First-principles data

1. amorphous HfO2 with 6.7 OH per nm², reaction HfCl4 → HfCl3* + Cl* at a full inhibitor layer of isopropanol (bound by iPrOH + OH* → C3H7O* + H2O; 5.0 per nm²), 1.19 nm² cell: rev-vdW-DF2//r2SCAN+rVV10 (remark: not checked against measurements; from a constrained structure, not a true saddle; one patch of a glass that a learned potential made) ΔE‡ relative to the separated reactants 0.92 eV, energy barrier with respect to the adsorbed state 1.32 eV, transition-state energy difference between the inhibited and uninhibited surfaces (inhibited − uninhibited, each at its best site) 2.68 eV